Calculations on rhombohedral Fe6TeO12 (R-3, #148) with DFT-HSE06 yield a calculated smallest direct gap of 3.37 eV.
Calculations on Li2FeMoO4 (I-4m2) with r2SCAN+U yield a calculated smallest direct gap of 1.32 eV.
Calculations on rhombohedral NaNbN2 (R-3m, #166) with DFT-HSE06 yield a calculated smallest direct gap of 2.27 eV and a mass density of 5.05 g/cm3.
With DFT-r2SCAN, we obtain for monoclinic Ca3ZrO5 (C2/m, #12) a calculated smallest direct gap of 4.50 eV.
Calculations on rhombohedral Zn2AlAsO6 (R3, #146) with r2SCAN+rVV10 yield a calculated smallest direct gap of 3.47 eV.
With DFT-HSE06, we obtain for FrAcPo2 (R-3m) a calculated smallest direct gap of 2.32 eV and a calculated E_gap with SO coupling of 1.40 eV.
With DFT-r2SCAN, we obtain for Ba2ZnMoO6 (Fm-3m) a calculated smallest direct gap of 2.71 eV.
Calculations on CoFe2In3AlO10 (R3m) with r2SCAN+U yield a calculated smallest direct gap of 1.38 eV.